DFT results

clean AlAs(110) slab, reaction NH3(g) → NH2* + H* (dissociative adsorption; NH2 goes to the Al atom and H to the As atom) at two bonded surface atoms (bare Al and bare As), in-plane supercell area of 1.36 nm² by r²SCAN+rVV10 (remark: charges from the smooth valence density) → Bader charge on the reacting As atom in the transition state -1.33 e, Bader charge on the reacting Al atom in the transition state 2.11 e, Bader charge on the reacting N atom in the transition state -1.59 e, Bader charge on the reacting H atom in the transition state -0.04 e